Simulation summary

Task: estimate the LC-ωPBE-D3(BJ)/SMD//B3LYP-D4 with no outer waters result for the aqueous equilibrium [Cd(H2O)7]²⁺ + C3H3N2⁻ ⇌ [Cd(C3H4N2)(OH)(H2O)4]⁺ + 2 H2O (ligand, in any protonation state: imidazole) (remark: the same calculation in ωB97M-V/SMD missed its lab check; the method's mean absolute error on like measurements is 8.8 log units).
Answer: log stability constant (log₁₀ K) at 25 °C 14.8

Q: What does ωB97M-V/C-PCM//B3LYP-D4 with no outer waters give for the aqueous-phase ligand substitution [Pb(H$_{2}$O)$_{6}$]²⁺ + HO$_{2}$⁻ → [Pb(HO$_{2}$)(H$_{2}$O)$_{4}$]⁺ + 2 H$_{2}$O (ligand, in any protonation state: peroxide) (remark: the same calculation in ωB97M-V/SMD missed its lab check)?
A: The log stability constant (log₁₀ K) at 25 °C is 19.9.

Task: estimate the PBE0-D3(BJ)/SMD//B3LYP-D4 with no outer waters result for the reaction [In(NH$_{2}$OH)(H$_{2}$O)$_{5}$]³⁺ + NH$_{2}$OH ⇌ [In(NH$_{2}$OH)$_{2}$(H$_{2}$O)$_{4}$]³⁺ + H$_{2}$O in aqueous solution (ligand, in any protonation state: hydroxylamine) (remark: the same calculation in ωB97M-V/SMD missed its lab check; the method's mean absolute error on like measurements is 8.8 log units).
Answer: log stability constant (log₁₀ K) at 25 °C 4.7

Task: estimate the r²SCAN-D4/SMD//B3LYP-D4 with no outer waters result for the aqueous equilibrium [Cu(H2O)4]⁺ + C4H5NO4²⁻ ⇌ [Cu(C4H5NO4)(H2O)]⁻ + 3 H2O (ligand, in any protonation state: L-aspartate) (remark: the same calculation in ωB97M-V/SMD missed its lab check; the method's mean absolute error on like measurements is 8.8 log units).
Answer: log stability constant (log₁₀ K) at 25 °C 14.8

Task: estimate the ωB97M-V/SMD//B3LYP-D4 with no outer waters result for the aqueous equilibrium [In(H2O)6]³⁺ + C2H7NO ⇌ [In(C2H7NO)(H2O)4]³⁺ + 2 H2O (ligand, in any protonation state: ethanolamine) (remark: this method missed its lab check; the method's mean absolute error on like measurements is 8.1 log units).
Answer: log stability constant (log₁₀ K) at 25 °C 8.8 and standard molar Gibbs energy of reaction at 25 °C -50.4 kJ mol⁻¹

Task: estimate the ωB97M-V/SMD//B3LYP-D4 with 12 explicit outer waters result for the reaction [Pb(H$_{2}$O)$_{6}$]²⁺ + HO$_{2}$⁻ ⇌ [Pb(HO$_{2}$)(H$_{2}$O)$_{5}$]⁺ + H$_{2}$O in aqueous solution (ligand, in any protonation state: peroxide) (remark: this method missed its lab check; the method's mean absolute error on like measurements is 1.8 log units).
Answer: log stability constant (log₁₀ K) at 25 °C 4.5 and standard molar Gibbs energy of reaction at 25 °C -26.0 kJ mol⁻¹

Task: estimate the r²SCAN-D4/SMD//B3LYP-D4 with no outer waters result for the formation of [BiCl$_{4}$(H$_{2}$O)$_{2}$]⁻ from [BiCl$_{3}$(H$_{2}$O)$_{3}$] and Cl⁻ in water with release of H$_{2}$O (remark: the same calculation in ωB97M-V/SMD missed its lab check; the method's mean absolute error on like measurements is 8.8 log units).
Answer: log stability constant (log₁₀ K) at 25 °C 8.0

Task: estimate the ωB97M-V/C-PCM//B3LYP-D4 with no outer waters result for the aqueous equilibrium [Mn(NH2OH)(H2O)5]²⁺ + NH2OH ⇌ [Mn(NH2OH)2(H2O)4]²⁺ + H2O (ligand, in any protonation state: hydroxylamine) (remark: the same calculation in ωB97M-V/SMD missed its lab check).
Answer: log stability constant (log₁₀ K) at 25 °C 1.0

Task: estimate the ωB97M-V/SMD//B3LYP-D4 with 12 explicit outer waters result for the reaction [Fe(H$_{2}$O)$_{6}$]³⁺ + C$_{3}$H$_{4}$N$_{2}$ ⇌ [Fe(C$_{3}$H$_{4}$N$_{2}$)(H$_{2}$O)$_{5}$]³⁺ + H$_{2}$O in aqueous solution (ligand, in any protonation state: imidazole) (remark: this method missed its lab check; the method's mean absolute error on like measurements is 1.8 log units).
Answer: log stability constant (log₁₀ K) at 25 °C 3.4 and standard molar Gibbs energy of reaction at 25 °C -19.4 kJ mol⁻¹

Task: estimate the PBE0-D3(BJ)/SMD//B3LYP-D4 with no outer waters result for the reaction [Bi(H$_{2}$O)$_{8}$]³⁺ + C$_{3}$H$_{4}$N$_{2}$ ⇌ [Bi(C$_{3}$H$_{4}$N$_{2}$)(H$_{2}$O)$_{7}$]³⁺ + H$_{2}$O in aqueous solution (ligand, in any protonation state: imidazole) (remark: the same calculation in ωB97M-V/SMD missed its lab check; the method's mean absolute error on like measurements is 8.8 log units).
Answer: log stability constant (log₁₀ K) at 25 °C 4.0

Task: estimate the ωB97M-V/SMD//B3LYP-D4 with 12 explicit outer waters result for the aqueous equilibrium [Pt(H2O)4]²⁺ + C3H3N2⁻ ⇌ [Pt(C3H4N2)(OH)(H2O)2]⁺ + H2O (ligand, in any protonation state: pyrazole) (remark: this method missed its lab check; the method's mean absolute error on like measurements is 1.8 log units).
Answer: log stability constant (log₁₀ K) at 25 °C 20.5 and standard molar Gibbs energy of reaction at 25 °C -117.0 kJ mol⁻¹

Q: What does ωB97M-V/C-PCM//B3LYP-D4 with no outer waters give for the reaction [Cu(H$_{2}$O)$_{6}$]²⁺ + H$_{2}$PO$_{4}$⁻ ⇌ [Cu(H$_{2}$PO$_{4}$)(H$_{2}$O)$_{5}$]⁺ + H$_{2}$O in aqueous solution (ligand, in any protonation state: phosphate) (remark: the same calculation in ωB97M-V/SMD missed its lab check)?
A: The log stability constant (log₁₀ K) at 25 °C is 10.5.